ferroelectric o-phase (Pca21) HfO2 (111) layer between two grounded Ru (0001) contacts, 6 cation planes thick, hcp Ru strained to fit the film, abrupt single-domain model, polarization counted from cubic fluorite, with 1/2 O added and 1/2 H added for each outermost cation at its top interface, polarized toward the top interface | PBEsol on r2SCAN+rVV10 geometries (remark: not checked against measurements) | normal component of the electric field within the film (negative if directed against the polarisation): 1.2 MV/cm
a shorted capacitor of wurtzite ZnO (0001) between NiAl(110) electrodes, 8 cation planes thick, CsCl-type NiAl strained to fit the film, abrupt single-domain model | LDA on r2SCAN+rVV10 geometries (remark: not checked against measurements; carriers spilled into the film in r2SCAN+rVV10, so barriers and fields reflect a pinned band edge, not the interface) | normal component of the electric field within the film (negative if directed against the polarisation): 4.8 MV/cm
parallel-plate capacitor of wurtzite-type AlN(0001) with both Pt(111) plates grounded, 8 cation planes thick, fcc Pt strained to fit the film, abrupt single-domain model, with 1 N added for each outermost cation at its top interface, polarized away from the top interface | LDA on r2SCAN+rVV10 geometries (remark: not checked against measurements; an electrode reconstructed) | normal component of the electric field within the film (negative if directed against the polarisation): -2.8 MV/cm
parallel-plate capacitor of wurtzite-type Al0.86B0.14N(0001) with both Rh(111) plates grounded, 8-cation-layer monodomain film, zigzag-chain ordering of the minority cation, abrupt interfaces, face-centered cubic rhodium strained to match | PBEsol on r2SCAN+rVV10 geometries (remark: not checked against measurements) | normal component of the electric field within the film (negative if directed against the polarisation): -4.7 MV/cm